Simulation summary

O-covered Cu–Ir–Cu(111) surface under a strain of +10%
functional: PET-MAD (a learned potential)
O adsorption energy at 1/4 ML: -3.02 eV
O adsorption energy from 1/4 to 1/2 ML: -2.11 eV
O adsorption energy from 1/2 to 1 ML: -0.941 eV
upright O vibration at 1/4 ML: 431 cm⁻¹

Cu Σ9(221) GB with P substituted at the compressed site
functional: PET-MAD (a learned potential)
segregation energy per defect: 0.185 eV
excess volume: 0.862 Å

atomic oxygen on the Tc monolayer supported on Ir(111)
functional: the mean of r²SCAN and BEEF-vdW
O adsorption energy at 1/4 ML: -3.74 eV
O adsorption energy from 1/4 to 1/2 ML: -3.42 eV
O adsorption energy from 1/2 to 1 ML: -3.01 eV
change in work function at 1/4 ML: 0.01 eV
upright O vibration at 1/4 ML: 504 cm⁻¹
energy of swapping the top two layers under oxygen: 0.45 eV/atom

substitutional S on Si site 15, coordinated by 6 Ti and 2 Si, on the film side of the interface between Si and amorphous Ti0.50Si0.50 (wide sample 8)
functional: a tunnelling model on r²SCAN (VASP, relaxed)
log10 of the contact resistivity in Ω cm²: -9.10

Ga-on-Si defect in atomic layer 2 (site 1, next to 4 Si atoms) of the Si/amorphous Zr0.50Si0.50 junction, sample 1
functional: r²SCAN (VASP, relaxed)
segregation energy from the bulk: -0.802 eV
shift of the electron barrier: 0.142 eV
volume added by the dopant: -1.95 Å³

Σ17(410) grain boundary in Co (structure 2) with F at interstitial sites 1 and 3
functional: PET-OMATPES (a learned potential)
segregation energy per defect: -2.54 eV
boundary energy: -1.47 J/m²
excess volume: 0.998 Å

Ge hopping along Si⁰-Ge(for Si³⁺)-O at a Si(110)/SiO2 interface, model D (entry 1: Si-Si 2.29 Å, Si-O-Si 115°)
functional: PET-MAD (a learned potential)
formation energy relative to the atom in crystalline Si: 4.70 eV
energy change in the hop: -1.07 eV

silicon migration pathway O–Si(IV)–O at the interface between (001) silicon and SiO2 (model A, around site 1, 118° and 132° Si–O–Si angles)
functional: r²SCAN (CP2K, on a learned potential's structure)
formation energy relative to the atom in crystalline Si: 4.67 eV
energy change in the hop: -0.858 eV

a Σ11(332) grain boundary in Cu
functional: PET-MAD (a learned potential)
excess volume: 0.231 Å

Σ11(113) grain boundary in Ir with N at interstitial site 1 (2-fold supercell)
functional: LDA (Quantum ESPRESSO, on a learned potential's structure)
segregation energy per defect: 0.335 eV
boundary energy: 0.874 J/m²

oxygen on a monolayer of Ni on Cu on Co(0001) at +3.6% strain
functional: the mean of r²SCAN and BEEF-vdW
O adsorption energy at 1/4 ML: -2.78 eV
O adsorption energy from 1/4 to 1/2 ML: -1.85 eV
O adsorption energy from 1/2 to 1 ML: -0.342 eV
upright O vibration at 1/4 ML: 465 cm⁻¹
energy of swapping the top two layers under oxygen: 0.26 eV/atom

oxygen on a monolayer of Pt on Cu on Pt(111)
functional: PET-MAD (a learned potential)
O adsorption energy at 1/4 ML: -1.94 eV
O adsorption energy from 1/4 to 1/2 ML: -1.12 eV
O adsorption energy from 1/2 to 1 ML: -0.00255 eV
upright O vibration at 1/4 ML: 453 cm⁻¹

Al migration along the Si⁰-Si³⁺-O path at the Si(110)/SiO2 interface (model E, entry 2, Si-Si bond length 2.30 Å, Si-O-Si angle 121°) in the +1 charge state
functional: PET-MAD (a learned potential)
energy change in the hop: 1.48 eV
migration barrier: 1.65 eV

W Σ3(112) grain boundary with B substituted at the loose site (4× supercell)
functional: PET-MAD (a learned potential)
segregation energy per defect: -0.0267 eV
excess volume: 0.298 Å

the insertion of SiHCl into H3Si-SiH3
functional: CCSD(T) (PySCF, jul-cc-pV(D+d)Z)
insertion barrier: 37.21 kJ/mol
reaction energy: -170.14 kJ/mol
singlet-triplet gap of the attacker: 139.27 kJ/mol

substitutional indium impurity at the a-Ni0.50(Si,Ge)0.50-on-Si0.5Ge0.5 contact (sample 1, atomic plane 2, Si site 2, first shell of 2 Ge and 2 Si)
functional: r²SCAN (VASP, relaxed, k points: 4, spin orbit: False)
segregation energy from the bulk: -0.535 eV
shift of the electron barrier: 0.205 eV
volume added by the dopant: 5.04 Å³

O* on Pt_ML/Ir(111) after O2 exposure (3 L, T = 350 K)
functional: kinetic Monte Carlo on r²SCAN (VASP)
oxygen coverage: 0.00 ML

O-covered Al–Zn–Al(111) surface under a strain of -4.8%
functional: PET-MAD (a learned potential)
O adsorption energy at 1/4 ML: -5.28 eV
O adsorption energy from 1/4 to 1/2 ML: -5.44 eV
O adsorption energy from 1/2 to 1 ML: -5.56 eV
upright O vibration at 1/4 ML: 447 cm⁻¹

CF2 insertion into H3Si-OH
functional: CCSD(T) at the basis limit
binding energy of the complex: 6.04 kJ/mol
insertion barrier: 52.66 kJ/mol
reaction energy: -122.87 kJ/mol

a-Ti0.50Si0.50/Si contact sample #10 with Si-site Sb in the film (site #1, neighbors 1 × Ti, 3 × Si)
functional: r²SCAN
volume added by the dopant: 4.31 Å³
energy left once the dopant is taken out: 0.00072 eV
volume change left once the dopant is taken out, in size: 0.014 Å³

B-on-Si defect in atomic layer 3 (site 1, next to 4 Si atoms) of the Si/amorphous Ti0.50Si0.50 junction, sample 10
functional: r²SCAN (VASP, relaxed)
segregation energy from the bulk: -0.553 eV
shift of the electron barrier: 0.591 eV
volume added by the dopant: -11.4 Å³

Mo Σ19(116) GB (structure 2, 2× supercell) with a vacancy at the expanded site
functional: LDA (CP2K, on a learned potential's structure)
specific resistance: 0.8912 fΩ m²

S_Si defect coordinated to 1 Co and 4 Si at site 4 in plane 2 of Si/a-Co0.50Si0.50 junction sample 2
functional: a tunnelling model on HSE06 + SOC
log10 of the contact resistivity in Ω cm²: -9.27

a Σ19(116) grain boundary in Ir, second form, with its tight atom taken out
functional: PET-MAD (a learned potential)
segregation energy per defect: -1.32 eV
boundary energy: 1.73 J/m²
excess volume: 0.279 Å

C-doped Σ7(0001) Ru twist boundary (interstitial position 1)
functional: PET-MAD (a learned potential)
segregation energy per defect: -0.678 eV
excess volume: 0.240 Å

As_Si defect coordinated to 3 Ti and 3 Si at site 1 in plane 1 of Si/a-Ti0.50Si0.50 junction sample 11
functional: PET-MAD (a learned potential, unrelaxed)
segregation energy from the bulk: -0.371 eV

Σ7(111) twist GB in copper containing interstitial sulfur at site 1 and substitutional oxygen at the expanded site
functional: PET-MAD (a learned potential)
segregation energy per defect: -0.237 eV
boundary energy: 0.174 J/m²
excess volume: 0.672 Å

Σ5(310) grain boundary in Mo with O in hole 1 and C in hole 2 and C for its roomy atom
functional: PET-MAD (a learned potential)
segregation energy per defect: -1.72 eV
excess volume: 1.57 Å

Σ11(332) grain boundary in Ir with substitutional Cl at both the loose and tight sites
functional: PET-MAD (a learned potential)
segregation energy per defect: -2.23 eV
excess volume: 1.28 Å

O-covered Al–Mo–Al(111) surface under a strain of +8%
functional: PET-MAD (a learned potential)
O adsorption energy at 1/4 ML: -5.36 eV
O adsorption energy from 1/4 to 1/2 ML: -5.52 eV
O adsorption energy from 1/2 to 1 ML: -6.18 eV
upright O vibration at 1/4 ML: 294 cm⁻¹

a Σ9(221) grain boundary in Cu with C in hole 1 and C in hole 3 and C for its roomy atom
functional: r²SCAN (our DFT code, relaxing)
segregation energy per defect: -1.03 eV
boundary energy: -1.71 J/m²
excess volume: 1.15 Å

O/Pt/Pt/Al(111)
functional: r²SCAN (our DFT code, free layers: 2, layers: 4, spin orbit: False)
O adsorption energy at 1/4 ML: -1.43 eV
change in work function at 1/4 ML: -0.01 eV
upright O vibration at 1/4 ML: 440 cm⁻¹